Calculated properties

Crystal & Space group & System & Method & Remark & Result \\
\hline
α-Al₂O₃ & R-3c, #167 & interstitial O, charge 0, atom: O with 1 O at 1.47 Å and 2 Al at 1.84 to 1.92 Å, part of the defect & r²SCAN ΔSCF & such values missed their lab check & ΔBE(O 1s) vs. defect-free bulk 1.41 eV; initial-state contribution to the O 1s core-level shift relative to the perfect crystal 1.66 eV; core-hole screening component of the oxygen 1s XPS chemical shift vs. the defect-free crystal -0.25 eV \\
HfZrO4 & Pc & Ga on Hf's site, net spin 1 μB at charge -2 and 0 μB at charge -3 & HSE06 & one charge is never the lowest (negative U); the same atoms are lower as another defect; such values missed their lab check & lattice relaxation energy in charge state -2, starting from the relaxed structure of charge state -3 1.41 eV; S (q = -2, from the q = -3 geometry) 33; effective phonon energy at charge -2, -2/-3 configuration coordinate 38 meV; lattice relaxation energy in charge state -3, starting from the relaxed structure of charge state -2 0.99 eV; S (q = -3, from the q = -2 geometry) 28; effective phonon energy at charge -3, -2/-3 configuration coordinate 29 meV \\